{"formula": "Ba4 Hg1 Sn6", "sg": "P-6m2, #187", "xc": "r2SCAN+rVV10", "magnetic moment [μB/atom]": 0.00}
{"formula": "Ga2 Zr1", "sg": "Imma, #74", "xc": "PBEsol", "magnetic moment [μB/atom]": 0.00}
{"formula": "Ag5 Ga1 O2", "sg": "P-3m1, #164", "xc": "r2SCAN", "magnetic moment [μB/atom]": 0.00}
{"formula": "CdAu2Se4", "sg": "P-4", "xc": "r2SCAN+rVV10", "magnetic moment [μB/atom]": 0.00}
{"formula": "Nb1 Ni2 Si2", "sg": "I4/mmm, #139", "xc": "PBE", "magnetic moment [μB/atom]": 0.00}
{"formula": "thiogallate-type Hg2SnSe4", "xc": "HSE06", "magnetic moment [μB/atom]": 0.00}
{"formula": "Cu1 Sc1 Te2", "sg": "C2/m, #12", "xc": "HSE06+D3", "magnetic moment [μB/atom]": 0.00}
{"formula": "Nb3SnBP", "sg": "R3m", "xc": "r2SCAN", "magnetic moment [μB/atom]": 0.00}
{"formula": "O9 Sc1 V3", "sg": "R32, #155", "xc": "r2SCAN", "magnetic moment [μB/atom]": 0.00}
{"formula": "Cu1 Hf1 Li1 P2", "sg": "P3m1, #156", "xc": "LDA", "magnetic moment [μB/atom]": 0.00}
{"formula": "Ba3 O5 Zr1", "sg": "Pmm2, #25", "xc": "r2SCAN", "magnetic moment [μB/atom]": 0.00}
{"formula": "KGeH3", "sg": "P21/m", "xc": "r2SCAN+rVV10", "magnetic moment [μB/atom]": 0.00}
{"formula": "Ba1 Cu2 Si1", "sg": "R-3m, #166", "xc": "PBEsol", "magnetic moment [μB/atom]": 0.00}
{"formula": "Cu3 K1 S2", "sg": "P-6m2, #187", "xc": "HSE06", "magnetic moment [μB/atom]": 0.00}
{"formula": "Ni1 O4 S1", "sg": "Cmcm, #63", "xc": "r2SCAN+rVV10", "magnetic moment [μB/atom]": 0.00}
{"formula": "Br2 Cd1 H6 N2", "sg": "Cmm2, #35", "xc": "r2SCAN+rVV10", "magnetic moment [μB/atom]": 0.00}